Simulation summary

NbCuS₃ (Pnma, no. 62) by r2SCAN => linear pressure coefficient of Eg -22.4 meV/GPa, computed band-gap deformation potential dE_g/d ln V 0.98 eV, computed dE_g^dir/d ln V 0.71 eV, bulk modulus −V(∂P/∂V) 43.9 GPa
Ga₂CaO₄ (Ama2, no. 40) by r2SCAN => linear pressure coefficient of Eg 11.4 meV/GPa, computed band-gap deformation potential dE_g/d ln V -0.94 eV, computed dE_g^dir/d ln V -0.94 eV, bulk modulus −V(∂P/∂V) 82.4 GPa
BaY2O4 (Pnma) by r2SCAN => linear pressure coefficient of Eg 4.2 meV/GPa, computed band-gap deformation potential dE_g/d ln V -0.52 eV, computed dE_g^dir/d ln V -0.52 eV, bulk modulus −V(∂P/∂V) 124 GPa
C₇H₇IN₂O₃ (P-1, no. 2) by r2SCAN+rVV10 => linear pressure coefficient of Eg -101 meV/GPa, computed band-gap deformation potential dE_g/d ln V 1.26 eV, computed dE_g^dir/d ln V 1.34 eV, bulk modulus −V(∂P/∂V) 12.5 GPa
marinite Li₂FeS₂O₈ by r2SCAN+U => linear pressure coefficient of Eg 8.0 meV/GPa, computed band-gap deformation potential dE_g/d ln V -0.39 eV, computed dE_g^dir/d ln V -0.31 eV, log-log slope of magnetic moment versus volume 0.00, bulk modulus −V(∂P/∂V) 48.4 GPa
MgHgSe2 (R3m) by r2SCAN+rVV10 => linear pressure coefficient of Eg 42.8 meV/GPa, computed band-gap deformation potential dE_g/d ln V -2.20 eV, computed dE_g^dir/d ln V -2.20 eV, bulk modulus −V(∂P/∂V) 51.5 GPa
Al₂BaCl₈ (P2/c, no. 13) by r2SCAN+rVV10 => linear pressure coefficient of Eg 34.9 meV/GPa, computed band-gap deformation potential dE_g/d ln V -0.38 eV, bulk modulus −V(∂P/∂V) 10.8 GPa
ordered CdSnSb₀.₅P₁.₅ (C2, no. 5) by r2SCAN+rVV10 => linear pressure coefficient of Eg 69.2 meV/GPa, computed band-gap deformation potential dE_g/d ln V -4.16 eV, computed dE_g^dir/d ln V -4.16 eV, bulk modulus −V(∂P/∂V) 60.1 GPa
CrMg₂O₄ (C2/c, no. 15) by r2SCAN+U => linear pressure coefficient of Eg -0.4 meV/GPa, computed band-gap deformation potential dE_g/d ln V 0.06 eV, computed dE_g^dir/d ln V 0.22 eV, log-log slope of magnetic moment versus volume 0.33, bulk modulus −V(∂P/∂V) 164 GPa
AuSrF₄ (I4/mcm, no. 140) by r2SCAN => linear pressure coefficient of Eg 2.8 meV/GPa, computed band-gap deformation potential dE_g/d ln V -0.19 eV, computed dE_g^dir/d ln V -0.24 eV, log-log slope of magnetic moment versus volume 0.05, bulk modulus −V(∂P/∂V) 68.7 GPa
Ba3In2WO9 (Immm) by r2SCAN => linear pressure coefficient of Eg -12.5 meV/GPa, computed band-gap deformation potential dE_g/d ln V 1.77 eV, computed dE_g^dir/d ln V 1.70 eV, bulk modulus −V(∂P/∂V) 142 GPa
ZnNdPO (R-3m, no. 166) by r2SCAN (remark: 4f levels left out) => linear pressure coefficient of Eg 14.9 meV/GPa, computed band-gap deformation potential dE_g/d ln V -1.55 eV, computed dE_g^dir/d ln V -1.95 eV, bulk modulus −V(∂P/∂V) 104 GPa